Simulation summary

Compound  Symmetry  System  Method  Remark  Result
gaseous WCp(CO)  -  name: carbonyl(cyclopentadienyl)tungsten  G0W0@ωB97X-D3(BJ)//ωB97X-D3(BJ)  not checked against measurements; a ground state's spin is unsure  E<sub>B</sub> of occupied level 19 (numbered from the HOMO, degenerate levels grouped) 33.2 eV
wurtzite AlN  P63mc  Ge on Al's site next to Mg on Al's site, in its lowest form at each charge  hybrid DFT (HSE06)  the pair may not be bound; not checked against measurements  thermodynamic transition level ε(0/-2) relative to the valence band maximum at a hydrostatic volumetric strain of -1.5% 5.269 eV; thermodynamic transition level ε(0/-2) relative to the valence band maximum at a hydrostatic volumetric strain of +1.5% 5.085 eV; (0/-2) charge transition level above the VBM at -2% biaxial strain in the (001) plane 5.410 eV; (0/-2) charge transition level above the VBM at +2% biaxial strain in the (001) plane 4.905 eV; ε(0/-2) − E<sub>VBM</sub> for the lowest-energy orientation under [100] uniaxial stress at -1% strain 5.224 eV; ε(0/-2) − E<sub>VBM</sub> for the lowest-energy orientation under [100] uniaxial stress at +1% strain 5.127 eV
Gd-substituted polar orthorhombic HfO<sub>2</sub> with Gd on 6.25% of cation sites and 1.56% of the O sites vacant to compensate it  -  +2% biaxially strained (111) film, disorder represented by a single Hf<sub>30</sub>Gd<sub>2</sub>O<sub>63</sub> SQS, concerted polarization flip via Pbcm as the oxygens pass between cations from one side of their plane to the other  DFT (LDA)  the same calculation in r2SCAN+rVV10 missed its lab check; real films switch at far lower fields  intrinsic coercive field for forward switching, from the steepest slope of the energy path 20.8 MV/cm; homogeneous-switching coercive field from the path's steepest slope, backward 19.8 MV/cm
amorphous InGaZnO<sub>4</sub> with an amorphous Al<sub>2</sub>O<sub>3</sub> overlayer  -  O vacancy with added N (charge +4; spin moment 1 μB; 1.5 Å into the amorphous Al2O3 from the interface; nearest its centre are N at 0.0 Å, O at 1.3 Å and O at 1.3 Å) in a stack  PBEsol on HSE06 geometries  atoms' shifts narrowly missed their lab check; one small model of the interface; includes a wider rearrangement of the stack; an unsure alignment; atoms move off their sites  initial-state O 1s core-level shift (CLS) in binding energy due to the defect for a single atom at 3.1 Å from its centre (lower in value of 2 inequivalent sites there) 0.58 eV; defect-induced O 1s BE shift without final-state effects (one atom 3.1 Å from the defect center, higher signed value of the 2 site types there) 1.22 eV; mean initial-state O 1s core-electron binding energy shift (ΔCEBE) induced by the defect on 2 atoms lying 3.2 Å from its centre, the lower in value of 2 classes at that radius 0.26 eV; defect-induced O 1s BE shift without final-state effects (one atom 3.2 Å from the defect center, higher signed value of the 2 site types there) 0.70 eV; defect-induced Ga 2p BE shift in the initial-state approximation (one atom, 3.2 Å from the defect center) 0.23 eV; defect-induced O 1s BE shift in the initial-state approximation (one atom, 3.3 Å from the defect center) 0.25 eV
alpha-arsenic telluride  C2/m  iron in an interstitial position (Fe<sub>i</sub>)  r2SCAN+rVV10  this charge state isn't settled  closest iron–arsenic distance, charge state +2 2.43 Å; closest iron–arsenic distance, charge state +1 2.39 Å; closest iron–arsenic distance, charge state 0 2.39 Å
gallium nitride  -  cadmium atom occupying a gallium lattice site (Cd<sub>Ga</sub>), charge 0, spin 1/2, about Cs symmetry, nucleus: Ga with 4 N at 1.92 to 1.96 Å, 5.17 Å from the atom with the most spin, mean of 2 alike  hybrid DFT (HSE06)  -  C<sub>Q</sub>(⁶⁹Ga) -7.00 MHz; η<sub>EFG</sub> 0.70; Voronoi spin population of the atom 0.002 electrons; atomic s spin population ρ<sub>s</sub> (PAW sphere) -0.001 electrons; p-projected spin magnetization within the atom's PAW sphere 0.002 electrons; d-orbital spin population in the atom's PAW sphere 0.003 electrons
zinc telluride  -  phosphorus-chlorine pair (P<sub>Te</sub>–Cl<sub>Te</sub>), charge 0, Cs symmetry, local vibrational mode: the highest of 9, mainly a stretch of Zn-P  DFT (r2SCAN)  -  fractional contribution of the defect's phosphorus atom to the kinetic energy of the mode 0.79; kinetic energy distribution (KED) fraction for one zinc atom 2.28 Å from the defect's phosphorus 0.16; fraction of the mode's kinetic energy on a Zn atom 2.33 Å from the defect's P atom (larger fraction of 2 such atoms) 0.02; lower of the kinetic energy distribution (KED) fractions for the 2 zinc atoms 2.33 Å from the defect's phosphorus 0.02; angular deviation from ⟨100⟩ of the motion of the phosphorus atom in the defect 22 °
Ru2Al3  I4/mmm  Hf on Ru's site, rich limits set by the pure elements or spontaneous vacancies, ignoring other compounds  DFT (r2SCAN)  not checked against measurements  Hf impurity formation energy in the Ru-rich limit, referenced to bulk Hf 1.51 eV; Hf impurity formation energy in the Al-rich limit, referenced to bulk Hf -0.41 eV
amorphous indium gallium zinc oxide with an atomic ratio of In:Ga:Zn = 1:4:1  -  O atom (bonded to 2 Ga at 1.78 to 1.80 Å), melt-quench model no. 6, without defects  LAK on r2SCAN geometries  such values missed their lab check; a learned potential made the glass  ¹⁷O QCC (C_Q) -4.90 MHz
OsAl  Pm-3m  gold atom occupying an osmium lattice site (Au<sub>Os</sub>)  DFT (r2SCAN)  not checked against measurements  dissolution energy of Au with elemental bulk Au and Os as reference states -0.27 eV
B atom in an interstitial site at the Σ5 (210) symmetric tilt grain boundary with tilt axis [001] in fluorite NiSi<sub>2</sub>  -  area per solute atom of 1.30 nm²  DFT (PBEsol)  not checked against measurements; may depend strongly on the coverage; the cut leaves faces that lie above the crystal's plain ones  ΔW<sub>sep</sub> per solute atom (Rice-Wang), solute at the most stable site of either fracture surface, negative for embrittlement -0.11 eV
fluorinated monoclinic ZrO2(-111), with 18.0 F per nm²  -  reaction Zr(DME)* + 4 F* → Zr vacancy + ZrF4(DME)(g) (DME = 1,2-dimethoxyethane) at a top Zr atom (originally bonded to 6 F; already out on the surface, 6.4 Å from its lattice site), in a rebuilt form of the surface, 1.33 nm² cell  ωB97M-V//r2SCAN+rVV10  not checked against measurements; includes a rearrangement of the surface; the surface has many rebuilt forms, and lower ones may exist; the surface is metastable, as it has a lower form  desorption energy (E<sub>des</sub>) of the etch product 3.68 eV
bare cubic TaN(100), distorted  -  C atom (bonded to 2 H and 2 C) of intact adsorbed EtCOOH, coverage 0.65 per nm²  r2SCAN ΔSCF on r2SCAN+rVV10 geometries  its lab check passed, but had no case like this; the thin slab distorts; the surface is metastable, as it has a lower form; the slab is probably too thin, so it may be 0.4 eV off; at best metastable, as a reacted form is lower; the hole is probably overscreened in this small cell  C 1s core-level binding energy relative to E<sub>F</sub> (calibrated against one experimental peak) 286.13 eV
adsorbed Al(CH<sub>3</sub>)<sub>2</sub> on a NiAl(110) surface terminated by aluminum and nickel and already carrying 2.4 acetylacetonate ligands per square nanometer  -  1.64 nm² cell, acac: acetylacetonate  r2SCAN+rVV10//rev-vdW-DF2  the same calculation in rev-vdW-DF2 missed its lab check on clean surfaces  formation energy relative to Al(s), CH<sub>4</sub>(g) and H<sub>2</sub>(g) 0.02 eV
Th diffusion along the Σ3(111)[1-10] symmetric tilt GB in fcc Ir  -  -  DFT (r2SCAN)  this method missed its lab check  diffusion activation energy along [1-10], including any defect formation 2.71 eV; diffusion activation energy along [11-2], including any defect formation 2.71 eV; activation energy difference relative to bulk diffusion, along the easiest direction -0.29 eV; effective boundary activation energy with segregation, Q<sub>gb</sub> + E<sub>seg</sub>, minus the bulk activation energy (lowest-Q direction) -0.50 eV
the aqueous cleavage of the Al-N bond of Al(OH)F(H2O)-NHAl(OH)2(H2O) (a cluster model of AlN) by water  -  3 further explicit waters, in pure water, hydrolysis  B3LYP-D4/C-PCM  this method missed its lab check; the metal has fewer neighbors than in many solids, so may react far more easily than its film; the metal may hold too few waters; ωB97M-V's barriers on metals are below measured ones; forms with a further bridge, which can be much lower, were left out  Gibbs free energy rise ΔG (25 °C, between the two barrier-defining points of ωB97M-V) 48.0 kJ mol⁻¹